Simulation summary

At the DFT (PBEsol) level, the band of the O-H stretch of hydrogen-bonded OH bonded to Mo (one mode per cell) at the reacting site before the step O-MoCl3(OH)* + H2O → O-MoCl2(OH)2* + HCl (earlier: MoCl5 binds at O-H and loses Cl as HCl, then H2O replaces the grafted group's Cl with OH, releasing HCl) on (101) surface of α-cristobalite SiO2 with 4.9 Q³ silanols/nm² (cell covering 1.6 square nanometres) (remark: not checked against measurements) shows a surface-normal component of the infrared intensity per cell of 250 km/mol.